Calculated properties

formula  space group  theory  remark  E_form [eV/atom]  measured
tetragonal CuZn2BS4  I-4, #82  DFT-r2SCAN  -  -0.70  -
monoclinic Al2Te3  Cc, #9  PET-OMat-S (machine-learned potential)  -  -0.44  Al2Te3 (phase not stated): formation enthalpy = -78 kcal/mol (298 K, combustion microbomb calorimetry)
MoTa4NbC6  P3m1  DFT-r2SCAN  -  -0.59  -
trigonal Sn3S3Se2Te  P3m1, #156  r2SCAN+D3(BJ)  -  -0.15  -
cubic LiNbF6  Fm-3m, #225  DFT-HSE06  -  -3.30  -
half-Heusler TiIrSb  F-43m  PET-OMAD-S (machine-learned potential)  -  -0.78  -
rhombohedral CdInSbTe  R3m, #160  RPA@r2SCAN  -  -0.32  -
tetragonal Cu2HgSiS4  I-42m, #121  DFT-PBEsol  -  -0.45  -
La2NiCu  Amm2  MACE-MPA-0 (machine-learned potential)  -  -0.25  -
tetragonal CaNbO3  I4/mcm, #140  MACE-MPA-0 (machine-learned potential)  -  -2.87  -
cubic MgY3N  Pm-3m, #221  TPSS  -  -0.78  -
monoclinic Ba2BiSbO6  -  MACE-MPA-0 (machine-learned potential)  -  -2.20  -
YCuGa5  P4/mmm  r2SCAN+rVV10+SOC  -  -0.35  -
tetragonal BaLa3Pd  I4mm, #107  DFT-HSE06  -  -0.19  -
tetragonal SrIr2In2  I4/mmm, #139  DFT (LDA)  -  -0.28  -
trigonal BaSb2O6  P-31m, #162  DFT-PBEsol  -  -2.02  -
trigonal ordered Rb0.5K0.5ZnP  P-3m1, #164  DFT (LDA)  -  -0.46  -
rhombohedral ordered Ga0.2Al0.8Sb  R3m, #160  GAM  -  0.27  -
cubic BaPt4Zn  F-43m, #216  DFT-PBEsol  -  -0.39  -
TiSn3SSe7  P3m1  SCAN  doubtful: it includes the strain energy of another functional's geometry  -0.57  -
tetragonal AgCu  I4_1/amd, #141  BLYP  -  0.13  -
rhombohedral In2Al3As3Bi2  R3m, #160  DFT (LDA)  doubtful: it includes the strain energy of another functional's geometry  -0.10  -
monoclinic ordered In0.5Ga0.5S0.25Te0.75  Pm, #6  HSE06+D3(BJ)  -  -0.43  -
hexagonal CaRh3InGe  P-6m2, #187  MS-PBEl  -  -0.52  -
NbMn4Mg  F-43m  DFT-r2SCAN  -  0.13  -
cubic LiAu2Si  Fm-3m, #225  DFT-HSE06  -  -0.25  -
monoclinic ScAsS2  C2/c, #15  SevenNet-0 (machine-learned potential)  doubtful: it relaxed to a cell whose proportions differ from the given one's by over 8%  -1.00  -
monoclinic Li4Sr3SnPbN6  Cm, #8  DFT-r2SCAN  -  -0.43  -
tetragonal LaPdGeP  P4/nmm, #129  rev-vdW-DF2  -  -0.99  -
CaMgPtGe2  I-4m2  optB88-vdW  -  -0.68  -
Ba4In2AlGaO10  Imm2  rMS-RPBEl  -  -2.25  -
monoclinic GaAl2N2Sb  Cm, #8  PET-MAD-S 1.6 (machine-learned potential)  -  -0.55  -